DFT (PBE) run on InAlGa2 [#47] finished: mean distance from Ga to its 11 nearest neighbours = 3.024 Å